iridium trisilicide (space group #186) was studied in DFT-r2SCAN, where its Si p partial density of states at the Fermi level equals 0.162 per eV per atom of any kind.

Within r2SCAN+rVV10, RbSb (space group P212121) is found to have a G of 6 GPa and a Young's modulus E of 15.9 GPa.

L12 TaCo3 was studied in DFT-r2SCAN, where its maximum magnetic moment on an individual atom equals 0.84 μ_B, its μ_0M_s equals 0.45 T, its absolute spin polarisation at the Fermi level equals 92 % and its magnetic energy difference ΔE = E_other − EFM (lowest-energy other order) equals 24.6 meV per magnetic atom.

Within DFT-PBE, the scandium iridium hydride ScIr3H (space group #221) is found to have a formation energy of -0.44 eV atom⁻¹.

Within DFT-r2SCAN, the sodium lithium beryllium arsenide NaLiBe2As2 (space group #164) is found to have a net magnetization of 0.00 μB/atom.

Gd4C2H2Se (space group #194) was studied in DFT-r2SCAN, where its average volume per atom equals 17.5 Å³/atom.

the lithium lutetium oxide LiLuO2 (space group #141) was studied in DFT-r2SCAN, where its formation energy equals -3.17 eV atom⁻¹.

NaCoF3 (space group Pnma) was studied in r2SCAN+U, where its maximum altermagnetic splitting ΔE_max equals 0.02 eV, its average altermagnetic (AM) splitting of opposite-spin bands equals 0.004 eV and its energy by which the lowest altermagnetic ordering is favored over its best non-AM competitor equals 6.1 meV per magnetic atom.

GdAlWO6 (space group Pc) was studied in r2SCAN+U, where its formation energy equals -2.97 eV atom⁻¹.

the lanthanum ytterbium bromide La2Yb3Br12 (space group #147) was studied in DFT-PBE, where its average volume per atom equals 30.1 Å³/atom.

Within DFT-r2SCAN, Ag2P2O7 (space group #12) is found to have a D_calc of 4.65 g/cc, a formation energy ΔEcp relative to the most competing phases of 9 meV/atom and a cohesive energy Ec of 4.51 eV atom⁻¹.

YBeB3 (space group P4/mbm) was studied in DFT-r2SCAN, where its formation energy equals -0.40 eV atom⁻¹.